Calculated properties

When RhCoPd2 in C2/m is calculated with GGA-PBEsol, the volumetric mass density is 11.53 g cm⁻³, the mean nearest-neighbour distance is 2.647 Å, the a-axis length is 8.881 Å, the b is 2.676 Å, the c is 4.618 Å and the lattice parameter β (conventional cell) is 100.4 deg.